hexagonal Y₃InO in P6₃/mmc by DFT (PBEsol) -> DOS near EF (about ±0.4 eV) 0.821 states/eV per atom